Computed values

rhombohedral Pb₂AuO₂I (space group R3̄m) | LDA | elastic Debye temperature θ_D 116.5 K
orthorhombic RuW₃Ni₂Co₂Al₈ (space group Fmmm) | PBEsol | elastic Debye temperature θ_D 381.2 K
ZrBi2Sb (space group Cmc21) | PBEsol | elastic Debye temperature θ_D 223.7 K
hexagonal RbAlAsH (space group P6₃mc), at the lattice parameters of RbAlPH | PBEsol | elastic Debye temperature θ_D 315.0 K